Task: estimate the DFT-PBEsol result for La2SiO5 (C2/c) (ε_biax = -1.5% in the (001) plane).
Answer: effective mass of electrons 0.71 m0

Task: estimate the DFT-PBEsol result for HfTa3O6 (R-3).
Answer: effective mass of electrons 2.74 m0

Q: What does mTASK give for RbMg4Sb3 (P4/mmm) (uniaxial strain ε = -1% along [001])?
A: The effective mass of electrons is 0.40 m0.

Q: What does DFT (r2SCAN) give for Cs3AsO4 (Imm2)?
A: The effective mass of electrons is 0.42 m0.

Q: What does PBEsol+D3(BJ) give for C22H32Te4 (P-1)?
A: The effective mass of electrons is 2.36 m0.

Q: What does DFT (r2SCAN) give for Pt2NiPdO8 (P-1) (remark: doubtful)?
A: The effective mass of electrons is 1.89 m0.

Task: estimate the GLLB-SC result for Ga6PAs5 (C2) (+3% uniaxial strain along [100]).
Answer: effective mass of electrons 0.05 m0

Task: estimate the DFT (r2SCAN) result for a sheet of Sn2SeTe (remark: doubtful).
Answer: effective mass of electrons 0.18 m0